Computed values

near-interface V_Ga for Si3N4 on polar-face Al0.25Ga0.75N, 0.7 Å into the Al0.25Ga0.75N from interface 1, the metal face, (0001), of Al0.25Ga0.75N against Si3N4, at a site bonded to 4 N by hybrid DFT (HSE06) (remark: one site in one model; this method missed its lab check) → vertical charge transition level above the Al0.25Ga0.75N VBM (charge -1 → -2) 3.04 eV, ionic relaxation energy in charge state -2 after a vertical transition from charge state -1 0.76 eV, vertical charge transition level above the Al0.25Ga0.75N VBM (charge -2 → -1) 1.59 eV, ionic relaxation energy in charge state -1 after a vertical transition from charge state -2 0.69 eV, ΔQ (-1/-2) 2.0 amu^½ Å
a Ga vacancy near the interface of SiO2 on the polar faces of Al0.25Ga0.75N, 5.8 Å into the Al0.25Ga0.75N from interface 1, the metal face, (0001), of Al0.25Ga0.75N against SiO2, at a site bonded to 4 N by hybrid DFT (HSE06) (remark: one site in one model; a metastable level; the defect moves or rebonds away from this site; not converged with the cell's size; a broken-symmetry spin state; this method missed its lab check; includes rebonding) → vertical charge transition level above the Al0.25Ga0.75N VBM (charge +2 → +1) 2.71 eV, ionic relaxation energy in charge state +1 after a vertical transition from charge state +2 1.28 eV, ΔQ (+2/+1) 11.3 amu^½ Å
near-interfacial nitrogen vacancy in the Al2O3/Al0.25Ga0.75N(0001) system, 0.9 Å into the Al0.25Ga0.75N from interface 2, the N face, (000-1), of Al0.25Ga0.75N against Al2O3, at a site bonded to 1 Al + 3 Ga by hybrid DFT (HSE06) (remark: one site in one model; this method missed its lab check) → vertical charge transition level above the Al0.25Ga0.75N VBM (charge +1 → 0) 4.24 eV, ionic relaxation energy in charge state 0 after a vertical transition from charge state +1 0.58 eV, vertical charge transition level above the Al0.25Ga0.75N VBM (charge 0 → +1) 2.88 eV, ionic relaxation energy in charge state +1 after a vertical transition from charge state 0 0.77 eV, ΔQ (+1/0) 2.6 amu^½ Å